crystal; system; theory; remark; thermodynamic transition level ε(-1/-2) relative to the valence band maximum of amorphous Al₂O₃ [eV]
an O vacancy near the interface of amorphous Al2O3 on amorphous SiO2; 1.2 Å into the amorphous Al2O3 from interface 2; TASK; "one site in one model; the same calculation in HSE06 missed its lab check"; 4.97